Computed values

Compound; Case; Theory; Remark; Result
an O vacancy in a stack of amorphous HfO2 between TiN(111) electrodes with 5.2 more O per nm²; 1.6 Å from the electrode's outer plane at interface 2, at a site bonded to 3 Hf + 3 Ti, 8.6×10¹³ per cm²; DFT-r2SCAN; "one site in one model; not checked against measurements"; "formation energy at the electrode's Fermi level (against O2 molecules) 5.36 eV; scavenging energy to move this site's O into the electrode (negative if favourable) (between the electrode's inner atoms) 6.45 eV; scavenging energy to move this site's O into the electrode (negative if favourable) (in a vacancy of N that the electrode already has) 0.47 eV"
interstitial H in a stack of amorphous HfO2 between W(110) electrodes with 6.2 more O per nm²; 7.9 Å from the electrode's outer plane at interface 1, in the amorphous HfO2, 8.8×10¹³ per cm²; LAK; "one site in one model; includes a wider rearrangement of the stack; only one void was searched; not checked against measurements"; formation energy at the electrode's Fermi level (against H2 molecules) -0.36 eV
Ti vacancy in a stack of orthorhombic Hf0.5Zr0.5O2 between TiN(111) electrodes with 5.6 more O per nm²; 2.3 Å inside the electrode from interface 1, at a site bonded to 6 N, 6.3×10¹³ per cm²; DFT-r2SCAN; "one site in one model; not checked against measurements"; formation energy at the electrode's Fermi level (against hcp Ti) 3.10 eV
substitutional La at the Al site in an amorphous Al2O3 stack between Mo(110) electrodes with 6.2 extra O/nm²; 2.4 Å from the electrode's outer plane at interface 1, at a site bonded to 5 O, 8.9×10¹³ per cm²; LAK; "one site in one model; not checked against measurements"; formation energy at the electrode's Fermi level (against double hcp La and fcc Al) 0.71 eV
O on N's site in a stack of monoclinic ZrO2(010) between TiN(001) electrodes; in the electrode's outer plane at interface 1, at a site bonded to 5 Ti, 9.2×10¹³ per cm²; DFT-PBEsol; "one site in one model; not checked against measurements"; formation energy at the electrode's Fermi level (against O2 molecules and N2 molecules) -2.19 eV
C_O in the TiN(001)/a-Al2O3/TiN(001) stack with 5.2 excess O per nm²; 2.0 Å from the electrode's outer plane at interface 1, at a site bonded to 2 Al + 1 Ti, 8.6×10¹³ per cm²; DFT-r2SCAN; "one site in one model; not checked against measurements"; formation energy at the electrode's Fermi level (against graphite and O2 molecules) 7.92 eV